Calculated properties

amorphous InGaZnO4 (cooled at 3 K/ps), O atom (bonded to 3 In at 2.06 to 2.14 Å), defect-free, quenched sample 5 by LAK on r2SCAN geometries (remark: such values missed their lab check; a learned potential made the glass) → ¹⁷O C_Q 4.23 MHz